Calculated properties

| formula | symmetry | system | method | remark | result |
|---|---|---|---|---|---|
| Ag4Si2SeSTe4 | Cm | - | PET-MAD-S 1.6 (machine-learned potential) | - | volume 27.5 Å³/atom |
| MoRu2Al | P4/mmm | (110) surface, 8.4 Å film | r2SCAN+SOC | doubtful: it includes the strain energy of another functional's geometry | surface energy 2.66 J/m2 |
| Cd₅B₃O₉Cl | #8 | neutral missing boron atom (v_B) (site 2 of 2), 36-atom cell, chemical potentials of the pure elements | DFT-PBEsol | - | formation energy 8.24 eV |
| GeSb2Te4 | No. 160 | substitutional Lu impurity at the Sb site (site 1 of 2), 1 in 8 | r2SCAN-L | - | calculated widest gap near the Fermi level 0.364 eV; calculated gap between filled and empty levels 0.364 eV |
| AuAsTe(100) slab | #12 | 11.5 Å thick | SCAN+rVV10 | doubtful: it includes the strain energy of another functional's geometry | surface energy 0.57 J/m2 |
| Ti₂PdN | #166 | neutral missing palladium atom (v_Pd), 28 atoms per supercell | DFT-r2SCAN | doubtful: the average over energy may be far from the value at the Fermi level itself, and can even change the other way | density of states within about 0.4 eV of the Fermi level 0.659 states/eV per atom |
| AlB3N4 | R3m | (11-20) surface, 5.4 Å film | DFT-HSE06 | - | ionization energy 6.29 eV |
| CrRu3 | P-6m2 | (11-20) surface, 8.0 Å film | OFR2 | - | density of states within about 0.2 eV of the Fermi level 1.139 states/eV per atom |
| La₄Ti₃O₁₂ | #148 | manganese-on-titanium substitution (Mn_Ti) (site 2 of 2), 1 out of 6 | HISS | doubtful: differences from other cells or methods may come from unequal k-meshes, smearings or other settings | largest spin moment on one atom 2.757 μB |
| MgCdZnSe₃ | #186 | - | DFT-HSE06 | - | calculated smallest direct gap 2.082 eV; hole mass (harmonic mean over directions) 0.524 m_e |
| BaCoTaO5 | C2/c | neutral H interstitial, 32-atom cell | HLE16 | - | net spin moment of the cell 14.99 μB; largest spin moment on one atom 2.745 μB |
| Ba₆ZrO₈ | #139 | potassium-on-barium substitution (K_Ba), 1 out of 12 | v2-sregTM | - | net spin moment of the cell 0.983 μB; largest spin moment on one atom 0.074 μB |
| RuRh₄Pt₄(100) slab | #139 | 8.2 Å thick | DFT-PBEsol | - | work function 4.93 eV |
| La₄B₂O₄N | #8 | - | DFT-PBEsol | - | density 7.002 g/cm³; mean distance to the nearest neighbour 1.932 Å; lattice constant a 12.26 Å; lattice constant b 3.677 Å; lattice constant c 9.033 Å; β of the conventional cell 130.2 ° |
| BaAg₂Sn₂ | #139 | - | MS-B86bl | - | density of states within about 0.2 eV of the Fermi level 0.358 states/eV per atom |
| SrCa₂YSe₄ | #10 | neutral missing calcium atom (v_Ca) (site 2 of 2), 32-atom cell, chemical potentials of the pure elements | DFT-PBEsol | - | formation energy 2.33 eV |